DFT results

an O vacancy with added 2 H near the interface of amorphous HfO2 on amorphous SiO2, 5.5 Å into the amorphous HfO2 from interface 1; r2SCAN meta-GGA (remark: one site in one model; not checked against measurements); binding energy (positive if bound) relative to 2 free H atoms (charge +1 before and after) 4.58 eV; binding energy (positive if bound) relative to 2 free H atoms (charge 0 before and after) 6.58 eV; binding energy (positive if bound) relative to 2 free H atoms (Fermi level at the CBM of amorphous HfO2) 6.58 eV
interfacial O-vacancy–2H complex at the Al₂O₃/GaAs(001) interface with Ga termination, 0.1 Å into the amorphous Al2O3 from interface 1, the upper cation-terminated (001) face of GaAs against Al2O3; r2SCAN meta-GGA (remark: one site in one model; includes a wider rearrangement of the stack; a lower structure may be missing; the passivant doesn't stay bonded at the defect; not checked against measurements); binding energy (positive if bound) relative to 2 free H atoms (Fermi level at the VBM of GaAs) 3.97 eV
an O vacancy with added 2 H near the interface of SiO2 on the polar faces of 4H-SiC (model 3), 0.8 Å into the amorphous SiO2 from interface 1, the Si face, (0001), of 4H-SiC against SiO2; HISS (remark: one site in one model; not checked against measurements); binding energy (positive if bound) relative to 2 free H atoms (charge +2 before and after) 7.29 eV; binding energy (positive if bound) relative to 2 free H atoms (charge +1 before and after) 6.57 eV; binding energy (positive if bound) relative to 2 free H atoms (charge 0 before and after) 5.09 eV; binding energy (positive if bound) relative to 2 free H atoms (Fermi level at the VBM of 4H-SiC) 7.29 eV; binding energy (positive if bound) relative to 2 free H atoms (Fermi level at mid-gap of 4H-SiC) 5.09 eV; binding energy (positive if bound) relative to 2 free H atoms (Fermi level at the CBM of 4H-SiC) 5.09 eV